First-principles data

| Formula | Symmetry | System | Theory | Result |
|---|---|---|---|---|
| TiSnO₄ (titanium tin oxide) | Cmmm | - | HSE06 | calculated E_gap 3.4 eV |
| CsCu₄S₃ (cesium copper sulfide) | P4/mmm | (101) facet | r²SCAN | work function Φ 3.7 eV |
| ordered CdTe₀.₇₅S₀.₂₅ | Pmm2 | - | HSE06+D3 | V/N 31 Å3/atom |
| fcc La | - | - | RPBE | RPBE adsorption energy of CH₃ 0.32 eV |